Calculated properties

Q: What does hybrid DFT (HSE06) give for Mg3BiSb (P2_1/m, No. 11) (remark: without spin-orbit coupling)?
A: The computed band-gap energy is 0.38 eV.

Q: What does r²SCAN+rVV10 give for CaAl2O4 (P2_1, No. 4)?
A: The min. optical phonon freq. is 91 cm^-1, the highest zone-centre phonon wavenumber with the longitudinal-optical (LO) correction is 949 cm^-1, the combined spectral width of the hyperbolic regions is 437 cm^-1 and the lowest polar transverse optical phonon frequency ωTO is 91 cm^-1.

Task: estimate the r²SCANh result for ordered In0.5Ga1.5O3 (Cm, No. 8).
Answer: high-frequency dielectric constant ε∞ 3.68, lowest optical phonon frequency at Γ 97 cm^-1 and highest zone-centre phonon wavenumber with the longitudinal-optical (LO) correction 827 cm^-1

Q: What does hybrid DFT (HSE06) give for Te3Se (C2/m)?
A: The net spin moment is 0.00 μ_B/atom.

Q: What does HSE06, on the structure from r²SCAN, of the electrons alone, at long wavelengths give for ZrGeO4 (I4_1/a, No. 88)?
A: The HSE06 birefringence is 0.054 and the n_HSE06 is 2.071.

Task: estimate the DFT (r2SCAN) result for the (102) surface of Y5Cu2Bi (I4/mcm).
Answer: work function 3.21 eV

Task: estimate the r²SCAN+rVV10 result for K2CuNbS4 (Fddd, No. 70).
Answer: LTC in the direction of easiest heat flow at 300 K from the phonon Boltzmann equation at the r2SCAN level 1.62 W/(m K)

Q: What does DFT (r2SCAN) give for Co3Al2B2(111) (Cmmm, No. 65)?
A: The γ_surf is 1.77 J/m².

Q: What does r²SCAN+U give for Ca2NiTeO6(10-2) (P2_1/c, No. 14)?
A: The γ_surf is 1.30 J/m².

Task: estimate the phonons alone in r²SCAN, at 300 K result for ScTi4N5 (I4/m).
Answer: electron λ_mfp (300 K, r2SCAN, any SOC correction applied) 3.9 nm and resistivity due to phonon scattering at 300 K, calculated with the r2SCAN functional and any correction for spin-orbit interaction 21.76 micro-ohm cm

Task: estimate the DFT (r2SCAN) result for Zr5In3 (P6_3/mcm, No. 193).
Answer: volume per atom 23.0 Å^3/atom

Task: estimate the DFT (r2SCAN) result for LaCr2Si2C (P4/mmm, No. 123).
Answer: ρλ product 29.0 10⁻¹⁶ Ω m², resistivity–mean free path product along the most favorable axis 26.3 10⁻¹⁶ Ω m², ρλ along the worst axis 36.3 10⁻¹⁶ Ω m² and charge-current spin polarization Pj (majority spin positive) 0.00 %

Task: estimate the the Boltzmann equation for a metal (on r²SCAN's electron-phonon coupling, with PBEsol's spin-orbit correction) result for Th3Si2 (P4/mbm).
Answer: electron λ_mfp (300 K, r2SCAN, any SOC correction applied) 3.8 nm, electron-phonon resistivity ρe-ph at T = 300 K 66.57 micro-ohm cm, electron Drude lifetime τD at T = 300 K from r2SCAN, with spin–orbit correction if any 9.3 fs, ρ_max/ρ_min over directions (r2SCAN, SOC-corrected where applicable) 1.58 and electrical resistivity due to phonon scattering at 300 K in the direction of highest conductivity (r²SCAN plus any spin-orbit coupling correction) 58.47 micro-ohm cm

Q: What does r²SCAN+rVV10 give for CoSeCl (C2/m, No. 12)?
A: The net spin moment is 0.00 μ_B/atom.

Q: What does r²SCAN, from the optical spectrum give for Zr3GaC4 (Pm-3m)?
A: The Drude plasma energy ħω_p is 4.82 eV.

Task: estimate the an optimally tuned hybrid (PBE-based) result for HfNF (P2_1/c, No. 14).
Answer: optimally tuned αSR 20.0 % and quadratic spread of the Wannier function used to tune the functional 1.80 Å²